Simulation summary

Mg₄RhNi (I422), neutral vacancy on the Mg sublattice, supercell size: 24 atoms / AM05 / density of states within about 0.4 eV of the Fermi level: 0.498 states/eV per atom
BaCu₂Ga₅ (010) surface (Immm), film thickness 7.1 Å / HSE12s / calculated band gap: 0.00 eV
LiC₂HO₂ (010) surface (P1̄), film thickness 4.7 Å / SCAN / ionization potential: 6.55 eV
CoCuAl₂ (110) surface (Fm3̄m), film thickness 10.2 Å / DFT (PBEsol) / work function: 4.78 eV
Ti₅Mo₃N₄ (Pmm2), neutral Ti interstitial, supercell size: 24 atoms / DFT (PBEsol) / density of states within about 0.4 eV of the Fermi level: 0.617 states/eV per atom
ZrV₂B₂ (I4/mmm), Ta on the vanadium site, 1 out of 10 / N12 / density of states within about 0.4 eV of the Fermi level: 0.525 states/eV per atom
Mg₄La₂PtAg (010) surface (Amm2), film thickness 11.0 Å / r²SCAN+SOC / density of states within about 0.2 eV of the Fermi level: 0.666 states/eV per atom
SrPb₄Se₅ (010) surface (Immm), film thickness 6.1 Å / r2SCAN meta-GGA / ionization potential: 4.46 eV
Ti₂GaC (112̄0) surface (R3m), film thickness 7.6 Å / DFT (PBEsol) / density of states within about 0.2 eV of the Fermi level: 0.836 states/eV per atom
YCu3P2 (P-3m1), (11-20) surface, 7.9 Å film / r2SCAN meta-GGA / surface energy: 1.00 J/m2
SnSi5Ge8 (Cm) / MACE-MPA-0 (machine-learned potential) / volume: 22.8 Å³/atom
Pd₂AuCu₃ (P4/mmm) / PET-OMAD-S (machine-learned potential) / lowest optical phonon at the zone centre (negative if imaginary): 89.94 cm⁻¹
Sc₃AlAs₄S₁₆ (I4̄) / r2SCAN meta-GGA / hole mass (harmonic mean over directions): 2.227 m_e
TaMo3 (C2/m), (100) surface, 4.7 Å film / HSE06 hybrid DFT / work function: 3.78 eV
BiSb3P4S4 (P1) / MACE-MPA-0+D3(BJ) (machine-learned potential) (remark: doubtful: it relaxed to a cell whose proportions differ from the given one's by over 8%) / shear modulus (Hill average): 13.36 GPa / Young's modulus (Hill average): 33.62 GPa / highest zone-centre vibration of the computed cell: 415.5 cm⁻¹ / Poisson's ratio (Hill average): 0.259
LiBaInCl₆ (112̄0) surface (P312), film thickness 9.9 Å / HISS / electron affinity: 3.51 eV
YSeF (101̄0) surface (P6₃/mmc), film thickness 3.5 Å / HISS+SOC (remark: doubtful: it includes the strain energy of another functional's geometry) / surface energy: 0.61 J/m2
In5N2P2Sb (I-4m2), neutral N vacancy, 30-atom cell / r2SCAN meta-GGA / density of states within about 0.4 eV of the Fermi level: 0.185 states/eV per atom
enargite-type Cu₃SbS₄ / HSE12s / density of states within about 0.4 eV of the Fermi level: 0.001 states/eV per atom
NaGeP (P63mc), (11-20) surface, 10.9 Å film / HSE06 hybrid DFT / ionization potential: 3.97 eV
AuIn₃ (100) surface (Pmmn), film thickness 10.4 Å / TM / density of states within about 0.2 eV of the Fermi level: 0.460 states/eV per atom
KCaBr₃ (R3̄), neutral vacancy on the Ca sublattice, supercell size: 30 atoms / DFT (PBEsol) / net spin moment of the cell: 1.999 μB / largest spin moment on one atom: 0.243 μB
Hf4CN (I41md) / vdW-DF2 / density of states within about 0.4 eV of the Fermi level: 0.513 states/eV per atom
Hg₃ZnSe₂Te₂ (R3m) / AM05 / calculated band gap: 0.00 eV